Calculated properties

At the DFT-HSE06 level, a (100)-oriented UPTe surface [I4/mmm] (4.0 Å thick film) shows a computed bandgap energy of 0.00 eV.
According to DFT (LDA), Ti3AgAl4 [P2/m] has a density of electronic states g(E) within roughly 0.4 eV on either side of the Fermi level of 0.741 states/eV per atom.
At the DFT-PBEsol level, a neutral W vacancy (V(W)) (site 2 of 2) in TaNbW2Co12 [Pmm2] (32-atom host supercell, chemical potentials taken from the elemental phases) shows an energy of formation of 4.38 eV.
According to DD-r2SCANH, Cd substituting for Zn in Cu2ZnSiSTe3 [Cm] (1 in 4) has a computed largest Eg near the Fermi energy of 1.129 eV and a computed energy of the lowest unoccupied state relative to the highest occupied state of 1.129 eV.
According to OFR2, a Co dopant on a S site (Co(S)) (site 3 of 8) in AsS2 [P21] (1 out of 16) has a net μ_spin per cell of 1 μB and a largest on-site spin moment of 1.075 μB.
At the DFT (LDA) level, a (101)-oriented BaAl2Si2 surface [I4/mmm] (8.0 Å thick film) (remark: doubtful: it includes the strain energy of another functional's geometry) shows an E_surf of 0.88 J m-2.
According to r2SCAN+SOC, a neutral Ir vacancy (V(Ir)) in ZrTaIr2 [P4/mmm] (periodic cell with 32 atoms) has a density of electronic states g(E) within roughly 0.4 eV on either side of the Fermi level of 0.672 states/eV per atom.
According to MACE-MPA-0+D3(BJ) (machine-learned potential), BaIrAlO6 [P312] has a second-order elastic constant C44 of 35.05 GPa, a Poisson's ratio (Voigt–Reuss–Hill average) of 0.326, a longitudinal wave velocity of the polycrystalline aggregate of 4.944 km/s, an aggregate shear-wave velocity VS of 2.511 km/s and a θD from the mean sound velocity of 342.7 K.
According to DFT-r2SCAN, a neutral N vacancy (V(N)) (next to 4 In and 2 Sc) in YSc3In2N6 [P2/m] (periodic cell with 24 atoms) has a mean radial displacement of the defect's first coordination shell (positive outward) of 0.003 Å and a max. displacement of host atoms of 0.129 Å.
According to DFT-r2SCAN, a Sn dopant on a vanadium site (Sn(V)) in VRh3 [Pm-3m] (1 out of 8) has a density of electronic states g(E) within roughly 0.4 eV on either side of the Fermi level of 0.683 states/eV per atom.
According to DFT-r2SCAN, a Fe dopant on a Pt site (Fe(Pt)) (13-fold site) in Pt2PdGe [Fmmm] (1 out of 16) has an a-axis length of 7.681 Å, a b-axis length of 7.760 Å, a length of lattice vector c of 8.067 Å, a ⟨dNN⟩ (dopant site, 13-fold coordination) of 2.789 Å and a lattice volume change on a per-atom basis of -0.463 %.
According to PET-MAD-S 1.6 (machine-learned potential), a (100)-oriented Au2Zn3 surface [Fdd2] (9.2 Å thick film) has an E_surf of 0.82 J m-2.
At the vdW-DF-C09 level, a (001)-oriented LiBaGaP2 surface [C2/m] (8.3 Å thick film) shows an electron affinity χ of 1.90 eV.
At the optB88-vdW level, a (11-20)-oriented TaMoN2 surface [P-6m2] (7.2 Å thick film) shows a density of electronic states g(E) within roughly 0.2 eV on either side of the Fermi level of 0.547 states/eV per atom.
According to PET-OMAD-S (machine-learned potential), Ta3V2C5 [I4/mmm] has a second-order elastic constant C44 of 126.2 GPa, a Poisson's ratio (Voigt–Reuss–Hill average) of 0.258, a longitudinal wave velocity of the polycrystalline aggregate of 6.759 km/s, an aggregate shear-wave velocity VS of 3.862 km/s and a θD from the mean sound velocity of 588.8 K.
At the DFT-HSE06 level, CaLa3Rh4Sn8 [Cm] shows a computed bandgap energy of 0.00 eV.
At the DFT-PBEsol level, a neutral Pt vacancy (V(Pt)) (site 1 of 4) in TaPt9Cu2 [P4/mmm] (24-atom host supercell, chemical potentials taken from the elemental phases) shows an energy of formation of 1.83 eV.
At the DFT-HSE06 level, a P dopant on a Cd site (P(Cd)) in stannite-type Cu2CdSnTe4 (1 out of 4) (remark: doubtful: it includes the strain energy of another functional's geometry) shows a ΔE_sub of 3.23 eV.
According to HISS, a (010)-oriented Cd2OS surface [Cm] (3.9 Å thick film) (remark: doubtful: it includes the strain energy of another functional's geometry) has an E_surf of 0.42 J m-2.
At the DFT-HSE06 level, a neutral Zn vacancy (V(Zn)) in La5Zn2Te [I4/mcm] (32-atom host supercell, chemical potentials taken from the elemental phases) (remark: doubtful: it includes the strain energy of another functional's geometry) shows an energy of formation of 1.29 eV.
At the DFT-PBEsol level, a (110)-oriented CrNiN2 surface [I-42d] (7.6 Å thick film) shows an E_surf of 1.54 J m-2.
According to PBEsol+D3(BJ), a neutral In antisite on the P site (In(P)) (site 1 of 3) in In4Al2P3As3 [P3m1] (periodic cell with 48 atoms) (remark: doubtful) has a net μ_spin per cell of 0.214 μB and a largest on-site spin moment of 0.057 μB.
According to DFT (LDA), a neutral Se vacancy (V(Se)) (next to 2 Cd and 2 Mg) in MgCd2SeTe2 [Cm] (36-atom host supercell, chemical potentials taken from the elemental phases) (remark: doubtful: it includes the strain energy of another functional's geometry) has an energy of formation of 3.69 eV.
At the DFT-r2SCAN level, a (001)-oriented Zr6NO2 surface [Pnnm] (19.4 Å thick film) shows a WF of 2.92 eV.